With r2SCAN+rVV10, we obtain for RbBiAuCl6 (C2) a volume of 32.2 Å³/atom.
Calculations on Ni4 Pt3 Ti1 (I4/mmm) with r2SCAN yield a volume of 12.8 Å³/atom.